DFT results

With ωB97M-V/SMD//B3LYP-D4 with no outer waters, we obtain for aqueous [AsO3(HO2)]²⁻ (tetrahedral, singlet, ligand bound by 1 O, protonated at O; ligand, in any protonation state: peroxide) an IAO charge on As of 2.04 e, a net charge on the HO2 ligand from IAO population analysis of -0.64 e, an avg. O(oxo) IAO charge of -1.13 e and a most positive IAO partial charge among the hydrogen atoms of 0.382 e.